Benchmark for SrI2·H2O (Pnma)

Formation energy
- calculated, r2SCAN+rVV10: -1.562 eV/atom
- calculated, r2SCAN: -1.541 eV/atom
- lab: -212.2 kcal/mol for SrI2(H2O)1, or -1.534 eV/atom (formation enthalpy, single crystal, 298 K)
- lab: -886.6 kJ/mol for SrI2(H2O)1, or -1.531 eV/atom (formation enthalpy)